In$_4$CdP$_4$S (R3m, No. 160)
functional: HSE06+D3
net spin moment: 0.00 μB per atom

Tc$_3$P (I-4, No. 82)
functional: DFT-r2SCAN
net spin moment: 0.00 μB per atom

Pt$_3$IrTi$_4$Ge$_4$ (P-43m, No. 215)
functional: DFT-r2SCAN
net spin moment: 0.00 μB per atom

ZnHgMg$_2$Te$_4$ (I-42m, No. 121)
functional: r2SCAN+rVV10
net spin moment: 0.00 μB per atom

SrGeSi₅N₈ (Cm)
functional: DFT-HSE06
net spin moment: 0.00 μB per atom

HgTi$_2$N (Cmcm, No. 63)
functional: DFT-r2SCAN
net spin moment: 0.00 μB per atom

AlAuTe$_2$ (I-42d, No. 122)
functional: DFT-r2SCAN
net spin moment: 0.00 μB per atom

TaNaN$_2$ (P4$_1$2$_1$2, No. 92)
functional: DFT-r2SCAN
net spin moment: 0.00 μB per atom

CuHoO$_2$ (R-3m, No. 166)
functional: DFT-r2SCAN
remark: 4f moments left out
net spin moment: 0.00 μB per atom

Fe$_4$Sb$_2$O$_9$ (P321, No. 150)
functional: r2SCAN+U
net spin moment: 0.00 μB per atom

ZnGeO3 (C2/m)
functional: DFT-PBEsol
net spin moment: 0.00 μB per atom

SnRu (P2$_1$3, No. 198)
functional: r2SCANh
net spin moment: 0.00 μB per atom

TiIrO4 (Cmmm)
functional: DFT-r2SCAN
net spin moment: 0.00 μB per atom

Cu$_4$CaSr (Imm2, No. 44)
functional: DFT-r2SCAN
net spin moment: 0.00 μB per atom

Cu$_3$Y$_8$LiP$_4$O$_8$ (Aem2, No. 39)
functional: DFT-r2SCAN
net spin moment: 0.00 μB per atom

diaspore (aluminum oxide hydroxide)
functional: r2SCAN+rVV10
net spin moment: 0.00 μB per atom

TiMnLi$_2$O$_4$ (P4$_1$22, No. 91)
functional: r2SCAN+U
net spin moment: 0.00 μB per atom

thallium(I) orthovanadate (Tl$_3$VO$_4$) (I-43m, No. 217)
functional: DFT-r2SCAN
net spin moment: 0.00 μB per atom

Ni3V2O8 (P21/c)
functional: r2SCAN+U
net spin moment: 0.00 μB per atom

HfSi$_2$N$_4$ (Pnma, No. 62)
functional: DFT-r2SCAN
net spin moment: 0.00 μB per atom

Re$_2$CsO$_6$ (Cmmm, No. 65)
functional: DFT-r2SCAN
net spin moment: 0.00 μB per atom

disodium tellurate (Na$_2$TeO$_4$) (Pbcn, No. 60)
functional: revTPSS
net spin moment: 0.00 μB per atom

Ni$_8$LaP$_{24}$ (Pm-3, No. 200)
functional: DFT-r2SCAN
net spin moment: 0.00 μB per atom

As$_4$S$_{29}$ (P1, No. 1)
functional: r2SCAN+D4
net spin moment: 0.00 μB per atom